- Bi2Ag2O2SSe [P4mm, tetragonal], Pb_Bi (site 2 of 2), substituted fraction x = 1/8: rVV10 substitutional energy 0.30 eV
- Zn3FeY4 [P4/mmm, tetragonal], Ga_Zn (14-fold site), substituted fraction x = 1/12: HSE06 hybrid DFT (remark: doubtful: the cell isn't fully relaxed) D(E) averaged from about 0.4 eV below to about 0.4 eV above EF 0.623 states/eV per atom, DOS spin polarization near EF -5.36 %, net spin magnetisation per cell 5.824 μB, maximum site-projected spin moment 2.855 μB
- ordered InAs0.5Sb0.5(110) surface [I-42d, tetragonal], slab thickness = 6.7 Å: r2SCAN meta-GGA nearest-neighbor distance averaged over all atoms 2.682 Å, slab thickness between the outermost nuclei 5.183 Å, minimum interatomic distance 2.610 Å
- CuGdGe(11-20) surface [P63/mmc, hexagonal], slab thickness = 8.4 Å: HSE06 hybrid DFT electron work function 3.77 eV